Task: estimate the r²SCAN result for F trapped at a vacancy of C in VC [Fm-3m] (F next to 6 V and 12 C, including the vacancy's formation, F taken from HF with release of H2, removed C referred to the pure element) (remark: not checked against measurements; run without spin, though r2SCAN would give the crystal moments).
Answer: solution energy (without zero-point energy) -0.54 eV and solution energy (with zero-point energy) -0.60 eV

Task: estimate the r²SCAN result for Be on Al's site next to O on N's site in wurtzite AlN [P63mc] (charge 0, Cs symmetry, local vibrational mode: the only one, in a phonon gap) (remark: its lab check passed, but had no case like this).
Answer: harmonic wavenumber 599 cm-1

Task: estimate the r²SCAN+rVV10 result for a free-standing (100) slab of tetragonal (P42/nmc) Hf0.5Zr0.5O2 with 8 cation layers (indices based on a 3.6 × 3.6 × 5.2 Å unit cell, alternating Hf/Zr layers, 1 extra O (peroxo) per 37 Å² on each side) (remark: not checked against measurements; it may have no barrier to the lower form; only metastable).
Answer: mean cation Bader charge in cation layer 7 (counted from the face with the higher vacuum level) 2.65 e and mean cation Bader charge in cation layer 8 (counted from the face with the higher vacuum level) 2.60 e

Task: estimate the r²SCAN result for an O atom (bonded to 2 In and 2 Zn; to 1 In, 1 Ga and 2 Zn without the defect; 3.17 Å from the defect) at an O vacancy with one H 4.2 Å away (charge -1; as H on metal; the missing O was bonded to 2 In and 1 Zn; the metals nearest to the vacant site are In at 1.6 Å, In at 1.8 Å, Zn at 2.2 Å, Zn at 2.6 Å and In at 3.4 Å) in low-density amorphous InGaZnO4 (5.24 g/cm³) (remark: such values missed their lab check; a learned potential made the glass; metals trap two of the electrons, and in HSE06 such forms are almost never as stable as charge +1).
Answer: quadrupole coupling C_Q of ¹⁷O 2.38 MHz and field-gradient asymmetry η 0.83

Task: estimate the CCSD(T)//ωB97X-D3(BJ) result for the gas-phase dissociative ionization e⁻ + Zr(iPr)Cl3 → Zr(iPr)Cl2 + Cl⁺ + 2 e⁻ (remark: not checked against measurements).
Answer: thermochemical threshold energy at 0 K 17.97 eV

Task: estimate the r²SCAN ΔSCF on r²SCAN+rVV10 geometries result for a C atom (bonded to 3 H and Ga; one of 2 alike) of intact adsorbed GaMe2(OiPr) on α-cristobalite SiO2(101) surface with 4.9 single silanol groups per nm² (0.61 nm⁻² coverage) (remark: its lab check passed, but had no case like this).
Answer: core-level C 1s binding energy (from the vacuum level of the adsorbate-free surface, calibrated to one measured line) 289.27 eV

Task: estimate the rev-vdW-DF2 result for the reaction AlH(N(CH3)2)* → AlH* + N(CH3)2* on Al-terminated D023-ZrAl3(110) (remark: this method puts whole depositions too far uphill).
Answer: reaction energy (each species adsorbed separately) -0.06 eV

Q: What does r²SCAN+rVV10 give for a single Mo adatom at an A step (with a square microfacet) of fcc Co(111) (remark: this method missed its lab check on barriers; the adatom is metastable, as it's lower once it enters or rearranges the surface; functionals disagree on its spin)?
A: The hopping barrier along the step's foot is 0.235 eV, the barrier for descending the step by a hop, from its upper edge is 0.628 eV and the barrier for descending the step by exchange, from its upper edge is 0.211 eV.

Q: What does B2GP-PLYP-D3(BJ)//ωB97X-D3(BJ) give for the gas-phase dissociation Fe(CO)4(NMe3) → Fe(CO)3(NMe3) + CO (remark: not checked against measurements; the double hybrid and the other functionals disagree; spin-contaminated)?
A: The bond dissociation energy at 0 K is 3.12 eV.

Task: estimate the harmonic transition-state theory on rev-vdW-DF2 result for the reaction Rh(C2H4)2(Cp)* → Rh(C2H4)2* + (Cp)* on Rh(111) precovered with 5.1 H per nm² (1.57 nm² cell) (remark: this method missed its lab check on clean surfaces' barriers; the path may rise further; any barrier to entering the layer is left out; only an estimate, as no saddle converged; may be too fast, as any rise to the separated fragments isn't counted).
Answer: log10 of the reaction probability per collision from the gas (300 °C, if the layer doesn't block it) 0.0

Q: What does LAK on r²SCAN geometries give for a Ga atom (bonded to 4 O; 3.72 Å from the defect) at an O vacancy holding one H (charge -1; as H on metal; the missing O was bonded to 1 Ga and 3 Zn; nearest metals Zn at 1.5 Å, Ga at 1.7 Å, Zn at 2.0 Å, Zn at 2.3 Å and Ga at 3.4 Å) in amorphous oxide with a metal composition of In:Ga:Zn = 1:3:6 (remark: such values missed their lab check; a learned potential made the glass; metals trap two of the electrons, and in HSE06 such forms are almost never as stable as charge +1)?
A: The quadrupole coupling C_Q of ⁷¹Ga is 20.1 MHz.

Q: What does RPBE//rev-vdW-DF2 give for the reaction CH3N(CH)CH2CH(CH3)O* + O* → CH3N(C)CH2CH(CH3)O* + OH* on the Ni(111) surface (remark: only an estimate, as no saddle converged)?
A: The activation barrier from the separately adsorbed reactants is 0.80 eV.

Q: What does RPBE on rescaled r²SCAN geometries give for interstitial B (B_i) diffusion in hexagonal NbSi2 (niobium silicide) [P6222] (remark: not checked against measurements)?
A: The migration barrier for diffusion in three dimensions (without zero-point energy) is 2.24 eV and the migration barrier for diffusion in three dimensions (with zero-point energy from r2SCAN) is 2.22 eV.

Q: What does binary-encounter-Bethe (BEB) theory on G0W0 levels//ωB97X-D3(BJ) give for gaseous Zn(O2CH)2 (name: bis(formato)zinc) (remark: this method missed its lab check)?
A: The peak total electron-impact ionization cross section is 12.2 Å².

Task: estimate the r²SCAN result for defect complex of C_O and H near the interface of amorphous Al2O3 on amorphous In3GaZn2O8 (d_int = 5.3 Å (in a-In3GaZn2O8, from interface #1)) (remark: one site in one model; the passivant doesn't stay bonded at the defect; its depth differs with its charge; this method missed its lab check).
Answer: O-H bond length (charge state +7) 0.992 Å, harmonic O-H stretch wavenumber (charge state +7) 3175 cm-1, anharmonic O-H stretch wavenumber (charge state +7) 2818 cm-1, harmonic O-D stretch wavenumber (charge state +7) 2311 cm-1 and anharmonic O-D stretch wavenumber (charge state +7) 2126 cm-1

Q: What does LAK on r²SCAN geometries give for a Zn atom (bonded to 3 O; to 4 O without the defect; 1.71 Å from the defect) at an O vacancy (charge 0; the missing O was bonded to 2 In and 1 Zn; nearest metals Zn at 1.7 Å, In at 2.1 Å, In at 2.5 Å, Zn at 2.7 Å and In at 3.0 Å) in indium zinc oxide (amorphous, 5 In per 1 Zn) (remark: such values missed their lab check; a learned potential made the glass; it may ionize in a larger cell; the sign means little, as η is near 1)?
A: The quadrupole coupling C_Q of ⁶⁷Zn is -9.3 MHz.